First-principles data

compound, case, functional, remark, result
"Ca and Hf co-doped wurtzite AlN (16.7% and 16.7% of cation sites, respectively)", "(0001) film at +1% biaxial strain, one quasi-random Al32Ca8Hf8N48 cell, uniform polarization reversal through the layered hexagonal structure", r2SCAN+rVV10, not checked against measurements, ferroelectric switching barrier 252.9 meV per formula unit; energy difference between the reversed and initial states at fixed dopant positions -16.2 meV per formula unit; half of the polarisation reversal 2P_s along the c-axis 106.5 μC/cm²
"polar orthorhombic (Pca21) ZrO2 with Mg on 3.12% of the cation sites, compensating vacancies on 1.56% of the O sites and uncompensated vacancies on 1.56% of the O sites", "stress-free, one quasi-random Zr31MgO62 cell, uniform polarization reversal with oxygen crossing the cation planes, through Pbcm", HSE06 on r2SCAN+rVV10 geometries, not checked against measurements, ferroelectric switching barrier 154.0 meV per formula unit
"Mg and Si co-doped wurtzite AlN (8.33% and 8.33% of cation sites, respectively)", "(0001) film at +1% biaxial strain, one quasi-random Al40Mg4Si4N48 cell, lowest unconstrained path found for polarization reversal in 48 formula units", HSE06 on r2SCAN+rVV10 geometries, not checked against measurements, ferroelectric switching barrier 80.5 meV per formula unit
polar orthorhombic ZrO2 with Sn substituting for 6.25% of the cations, "(111) film at 0% biaxial strain, one quasi-random Zr30Sn2O64 cell, uniform polarization reversal through the tetragonal structure", r2SCAN+rVV10, not checked against measurements, ferroelectric switching barrier 39.4 meV per formula unit; energy difference between the reversed and initial states at fixed dopant positions 1.0 meV per formula unit; half of the polarisation reversal 2P_s along the c-axis 51.7 μC/cm²; out-of-plane spontaneous polarization 30.2 μC/cm²